solid Nd(C5H4SiMe3)3 (C5H4SiMe3 has SMILES C[Si](C)(C)c1cc[cH-]c1) (molecular crystal, space group Pbca, 8 formula units per primitive cell) was studied in r2SCAN+rVV10//rev-vdW-DF2 (remark: the same calculation in rev-vdW-DF2 missed its lab check on differences between like compounds), where its electronic sublimation energy (no vibrational corrections) equals 149.5 kJ/mol and its Δ_subH at 298 K (approximated by static Δ_subE − 2RT) equals 144.6 kJ/mol.
Within RPBE, a Si dangling bond (backed by two Si and one O) near the interface of Al-doped HfO2/SiO2 on Si(001) (0.4 Å into the Si from interface 4, the lower (001) face of Si against SiO2, total charge 0, reaction: Si• + H2 → Si-H + H) (remark: one path at one site in one model; the released atom ends up bonded, not free; an end point may not be fully relaxed; the path dips below its start; the reactants have a lower arrangement; the same calculation in HSE06 missed its lab check) is found to have a relative energy of the initial state (zero: separated neutral dangling bond and H2 gas molecule) of 0.47 eV.
The reaction SiH3CH3(g) → SiH3* + CH3* (dissociative adsorption; the two halves go to neighbouring atoms of two dimers in one row) at whichever two nearby dimer atoms give the lowest path (bare Ge and bare Ge) on clean Ge(001)-2×1 (2.56 nm² cell) was studied in transition-state theory on HSE06-D3(BJ)//r2SCAN+rVV10 (remark: r2SCAN+rVV10 missed its lab check on barriers; a lower path may exist), where its decadic logarithm of the rate per available site in 1/s, from the gas phase over the barrier, at 1 Torr and 300 °C equals -6.3, its decadic logarithm of the rate per available site in 1/s, from the gas phase over the barrier, at 1 Torr and 400 °C equals -5.2, its decadic logarithm of the rate per available site in 1/s, from the gas phase over the barrier, at 1 Torr and 500 °C equals -4.3, its lg(k/s⁻¹), adsorbed state → TS, at 300 °C equals -0.6, its lg(k/s⁻¹), adsorbed state → TS, at 400 °C equals 1.2 and its lg(k/s⁻¹), adsorbed state → TS, at 500 °C equals 2.6.
Within transition-state theory on r2SCAN+rVV10, an isolated Co adatom on Al(110) (remark: this method missed its lab check on barriers; the adatom is metastable, as it's lower once it enters or rearranges the surface; the prefactor is assumed, and may be tenfold off) is found to have a rate constant kex(25 °C) per path for exchange with a surface atom of 73000 s⁻¹, a rate constant kex(100 °C) per path for exchange with a surface atom of 2.8e+06 s⁻¹, a rate constant kex(250 °C) per path for exchange with a surface atom of 1.9e+08 s⁻¹ and a rate constant kex(400 °C) per path for exchange with a surface atom of 1.9e+09 s⁻¹.
the decomposition of surface-bound MoCl4 to surface-bound MoCl3 and Cl on Mo(110) with 10.7 coadsorbed CO per nm² (slab cell with a surface area of 1.12 nm²) was studied in harmonic transition-state theory on optB88-vdW//rev-vdW-DF2 (remark: the same calculation in rev-vdW-DF2 missed its lab check on clean surfaces' barriers; the saddle has no imaginary mode on a rigid slab; may be too fast, as any rise to the separated fragments isn't counted), where its log10 of the unblocked reaction probability per gas-surface encounter at 300 °C (no blocking by the layer) equals -3.8.
the gas-phase metathesis of W(CH3)6 with SiH3N(CH3)2 to form W(N(CH3)2)(CH3)5 and SiH3CH3 was studied in PBE0-D3(BJ)//ωB97X-D3(BJ) (ωB97X-V for some structures) (remark: not checked against measurements), where its ΔH of reaction at 298 K equals -71.2 kJ/mol.
the aqueous acid-hydrolysis intermediate for Si-Ge bond cleavage in the SiGe cluster model SiH(GeH3)(OH)-GeH3 with H3O⁺ (3 further explicit waters, etchant at 1 mol/L, direct path with no adduct; at this point: with the bond broken and a new group on the center) was studied in B3LYP-D4/C-PCM, where its Si–Ge_LG distance (LG: leaving group) equals 4.170 Å.
the reaction Al(CH3)2Cl* → Al(CH3)Cl* + CH3* on Al-terminated γ-TiAl(110) precovered with 17.5 F per nm² (1.37 nm² cell) was studied in RPBE//rev-vdW-DF2 (remark: the layer has a lower arrangement that the search missed; the barrier may be too high, as the path starts above the reactants' lowest state; the surface itself rearranges; the search may have missed a lower arrangement of the layer; may include a further rebuilding of the surface; any barrier to entering the layer is left out; DFT didn't follow the whole path), where its transition-state energy relative to the gas-phase reactant equals 0.49 eV.